DFT results

Crystal & Space group & Case & Functional & Result \\
\hline
Hf$_3$Ti$_2$Ir$_3$ & P6$_3$/mcm & Mössbauer signal from 193Ir nuclei & r2SCAN meta-GGA & iridium quadrupole splitting Δ 0.31 mm/s; electric field gradient V$_{zz}$ at Ir 2.01 ×10²¹ V/m²; EFG asymmetry (Ir) 0.13 \\
La2AgAuSn2 & P3m1 & 197Au Mössbauer spectrum & r2SCAN meta-GGA & gold quadrupole splitting Δ 1.94 mm/s; electric field gradient V$_{zz}$ at Au 18.3 ×10²¹ V/m²; EFG asymmetry (Au) 0.00 \\
AuScS$_2$ & R$\bar{3}$m & Mössbauer signal from 197Au nuclei & r2SCAN meta-GGA & gold quadrupole splitting Δ -5.00 mm/s; electric field gradient V$_{zz}$ at Au -47.1 ×10²¹ V/m²; EFG asymmetry (Au) 0.00 \\
BaAuSnTe$_3$ & P2$_1$/m & Mössbauer signal from 197Au nuclei & r²SCAN+rVV10 & gold quadrupole splitting Δ -2.47 mm/s; electric field gradient V$_{zz}$ at Au -20.8 ×10²¹ V/m²; EFG asymmetry (Au) 0.88 \\
LiBaAuS$_2$ & P2/c & Mössbauer signal from 197Au nuclei & r²SCAN+rVV10 & gold quadrupole splitting Δ -6.00 mm/s; electric field gradient V$_{zz}$ at Au -56.4 ×10²¹ V/m²; EFG asymmetry (Au) 0.16 \\
Pd$_5$Ag$_4$Au & P4/mmm & Mössbauer signal from 197Au nuclei & r2SCAN meta-GGA & gold quadrupole splitting Δ -0.11 mm/s; electric field gradient V$_{zz}$ at Au -1.05 ×10²¹ V/m²; EFG asymmetry (Au) 0.00 \\
ordered Sr$_{0.5}$Ca$_{0.5}$AuZn & P$\bar{3}$m1 & Mössbauer signal from 197Au nuclei & r2SCAN meta-GGA & gold quadrupole splitting Δ 2.53 mm/s; electric field gradient V$_{zz}$ at Au 23.8 ×10²¹ V/m²; EFG asymmetry (Au) 0.00 \\
Zr$_5$AuIn$_4$ & P4/mmm & Mössbauer signal from 197Au nuclei & r2SCAN meta-GGA & gold quadrupole splitting Δ -1.95 mm/s; electric field gradient V$_{zz}$ at Au -18.4 ×10²¹ V/m²; EFG asymmetry (Au) 0.00 \\
CaBiIrO6 & P-31c & 193Ir Mössbauer spectrum & r2SCAN meta-GGA & iridium quadrupole splitting Δ -0.49 mm/s; electric field gradient V$_{zz}$ at Ir -3.00 ×10²¹ V/m²; EFG asymmetry (Ir) 0.55 \\
SrAu$_2$Zn$_3$ & P6/mmm & Mössbauer signal from 197Au nuclei & r2SCAN meta-GGA & gold quadrupole splitting Δ -1.35 mm/s; electric field gradient V$_{zz}$ at Au -12.7 ×10²¹ V/m²; EFG asymmetry (Au) 0.00 \\
ScIrSn & P63/mmc & 193Ir Mössbauer spectrum & r2SCAN meta-GGA & iridium quadrupole splitting Δ 5.43 mm/s; electric field gradient V$_{zz}$ at Ir 35.2 ×10²¹ V/m²; EFG asymmetry (Ir) 0.00 \\
TaIr$_3$ & P6$_3$/mmc & Mössbauer signal from 193Ir nuclei & r2SCAN meta-GGA & iridium quadrupole splitting Δ -1.89 mm/s; electric field gradient V$_{zz}$ at Ir -11.8 ×10²¹ V/m²; EFG asymmetry (Ir) 0.48 \\
Ca$_2$MgIr$_3$ & P6$_3$/mmc & Mössbauer signal from 193Ir nuclei & r2SCAN meta-GGA & iridium quadrupole splitting Δ -3.98 mm/s; electric field gradient V$_{zz}$ at Ir -24.6 ×10²¹ V/m²; EFG asymmetry (Ir) 0.54 \\
Sr11Au4In9 & Cmmm & 197Au Mössbauer spectrum & r2SCAN meta-GGA & gold quadrupole splitting Δ 4.28 mm/s; electric field gradient V$_{zz}$ at Au 38.4 ×10²¹ V/m²; EFG asymmetry (Au) 0.56 \\
K$_2$CuAuI$_6$ & I4/mmm & Mössbauer signal from 197Au nuclei & r²SCAN+rVV10 & gold quadrupole splitting Δ 0.84 mm/s; electric field gradient V$_{zz}$ at Au 7.91 ×10²¹ V/m²; EFG asymmetry (Au) 0.00 \\
Ca3Pt7Au2 & R-3m & 197Au Mössbauer spectrum & r2SCAN meta-GGA & gold quadrupole splitting Δ -2.86 mm/s; electric field gradient V$_{zz}$ at Au -27.0 ×10²¹ V/m²; EFG asymmetry (Au) 0.00 \\
CoAuSe$_4$ & P2/m & Mössbauer signal from 197Au nuclei & r2SCAN meta-GGA & gold quadrupole splitting Δ 2.60 mm/s; electric field gradient V$_{zz}$ at Au 24.1 ×10²¹ V/m²; EFG asymmetry (Au) 0.29 \\
Sc$_2$IrPt & P4/mmm & Mössbauer signal from 193Ir nuclei & r2SCAN meta-GGA & iridium quadrupole splitting Δ -1.58 mm/s; electric field gradient V$_{zz}$ at Ir -10.2 ×10²¹ V/m²; EFG asymmetry (Ir) 0.00 \\
MgNiIr$_4$Ga$_2$ & P4/mmm & Mössbauer signal from 193Ir nuclei & r2SCAN meta-GGA & iridium quadrupole splitting Δ 0.15 mm/s; electric field gradient V$_{zz}$ at Ir 0.90 ×10²¹ V/m²; EFG asymmetry (Ir) 0.82 \\
NiRh3Ir & P-1 & 193Ir Mössbauer spectrum & r2SCAN meta-GGA & iridium quadrupole splitting Δ 0.46 mm/s; electric field gradient V$_{zz}$ at Ir 2.70 ×10²¹ V/m²; EFG asymmetry (Ir) 0.78 \\
La$_3$AuO$_6$ & P2/m & Mössbauer signal from 197Au nuclei & r2SCAN meta-GGA & gold quadrupole splitting Δ 1.94 mm/s; electric field gradient V$_{zz}$ at Au 18.3 ×10²¹ V/m²; EFG asymmetry (Au) 0.13 \\
Ir$_2$AuZn$_4$ & Cmmm & Mössbauer signal from 193Ir nuclei & r2SCAN meta-GGA & iridium quadrupole splitting Δ -2.66 mm/s; electric field gradient V$_{zz}$ at Ir -17.3 ×10²¹ V/m²; EFG asymmetry (Ir) 0.06 \\
Bi2IrBa6 & P21/c & 193Ir Mössbauer spectrum & r²SCAN+rVV10 & iridium quadrupole splitting Δ 0.82 mm/s; electric field gradient V$_{zz}$ at Ir 4.77 ×10²¹ V/m²; EFG asymmetry (Ir) 0.88 \\
Sc$_5$Co$_2$Au & I4/mcm & Mössbauer signal from 197Au nuclei & r2SCAN meta-GGA & gold quadrupole splitting Δ 0.03 mm/s \\
ScIr$_3$B$_4$ & P6$_3$/m & Mössbauer signal from 193Ir nuclei & r2SCAN meta-GGA & iridium quadrupole splitting Δ 2.67 mm/s; electric field gradient V$_{zz}$ at Ir 16.1 ×10²¹ V/m²; EFG asymmetry (Ir) 0.67 \\
SrInIrO$_6$ & P$\bar{3}$1c & Mössbauer signal from 193Ir nuclei & r2SCAN meta-GGA & iridium quadrupole splitting Δ 0.84 mm/s; electric field gradient V$_{zz}$ at Ir 5.44 ×10²¹ V/m²; EFG asymmetry (Ir) 0.00 \\
RhAuBi$_6$ & R$\bar{3}$ & Mössbauer signal from 197Au nuclei & r²SCAN+rVV10 & gold quadrupole splitting Δ 1.18 mm/s; electric field gradient V$_{zz}$ at Au 11.1 ×10²¹ V/m²; EFG asymmetry (Au) 0.00 \\
Pd$_4$CuAu$_4$ & I4/mmm & Mössbauer signal from 197Au nuclei & r2SCAN meta-GGA & gold quadrupole splitting Δ -0.52 mm/s; electric field gradient V$_{zz}$ at Au -4.91 ×10²¹ V/m²; EFG asymmetry (Au) 0.10 \\
PdAuTe4 & C2/m & 197Au Mössbauer spectrum & r²SCAN+rVV10 & gold quadrupole splitting Δ -1.43 mm/s; electric field gradient V$_{zz}$ at Au -13.4 ×10²¹ V/m²; EFG asymmetry (Au) 0.15 \\
HfZr$_2$Au & P4/mmm & Mössbauer signal from 197Au nuclei & r2SCAN meta-GGA & gold quadrupole splitting Δ -1.88 mm/s; electric field gradient V$_{zz}$ at Au -17.8 ×10²¹ V/m²; EFG asymmetry (Au) 0.00 \\
AuSn$_2$As$_3$ & Cc & Mössbauer signal from 197Au nuclei & r²SCAN+rVV10 & gold quadrupole splitting Δ 1.16 mm/s; electric field gradient V$_{zz}$ at Au 9.97 ×10²¹ V/m²; EFG asymmetry (Au) 0.77 \\
Zr3Ir2CuZnGa2 & Amm2 & 193Ir Mössbauer spectrum & r2SCAN meta-GGA & iridium quadrupole splitting Δ 6.37 mm/s; electric field gradient V$_{zz}$ at Ir 41.2 ×10²¹ V/m²; EFG asymmetry (Ir) 0.11 \\